Calculated properties

FrNa$_{2}$P in Pmmn by PET-MAD-S 1.6 (machine-learned potential) → wavenumber of the lowest-lying optical phonon at the Brillouin zone centre (negative if imaginary) 34.99 cm⁻¹
RuCo$_{2}$Ni$_{2}$Al$_{5}$ in P4mm by MACE-MPA-0 (machine-learned potential) → wavenumber of the lowest-lying optical phonon at the Brillouin zone centre (negative if imaginary) 87.75 cm⁻¹
LaYO$_{4}$ in Cm by DFT-PBEsol → wavenumber of the lowest-lying optical phonon at the Brillouin zone centre (negative if imaginary) 118.3 cm⁻¹
Ti$_{2}$TaCo$_{3}$ in P4/mmm by DFT-PBEsol → wavenumber of the lowest-lying optical phonon at the Brillouin zone centre (negative if imaginary) 87.22 cm⁻¹
Mg3PdZn in C2/m by PET-OMat-S (machine-learned potential) → wavenumber of the lowest-lying optical phonon at the Brillouin zone centre (negative if imaginary) 36.57 cm⁻¹
Zn2In2O5 in R3m by MACE-MPA-0 (machine-learned potential) → wavenumber of the lowest-lying optical phonon at the Brillouin zone centre (negative if imaginary) 59.28 cm⁻¹
TaCrAlC in P$\bar{6}$m2 by PET-OMat-S (machine-learned potential) → wavenumber of the lowest-lying optical phonon at the Brillouin zone centre (negative if imaginary) 68.45 cm⁻¹
Al$_{5}$P$_{2}$As$_{3}$ in C2 by DFT-PBEsol → wavenumber of the lowest-lying optical phonon at the Brillouin zone centre (negative if imaginary) 116.2 cm⁻¹
Zr3TaC2N2 in R-3m by DFT-PBEsol → wavenumber of the lowest-lying optical phonon at the Brillouin zone centre (negative if imaginary) 115.8 cm⁻¹
La$_{3}$Co$_{2}$Ga$_{3}$ in C2/m by MACE-MPA-0 (machine-learned potential) → wavenumber of the lowest-lying optical phonon at the Brillouin zone centre (negative if imaginary) 37.12 cm⁻¹
Na2ZrTeO6 in R-3 by SevenNet-l3i5+D3(BJ) (machine-learned potential) → wavenumber of the lowest-lying optical phonon at the Brillouin zone centre (negative if imaginary) 74.32 cm⁻¹
Ga$_{5}$PAs$_{3}$Sb in Imm2 by SevenNet-0 (machine-learned potential) → wavenumber of the lowest-lying optical phonon at the Brillouin zone centre (negative if imaginary) 45.15 cm⁻¹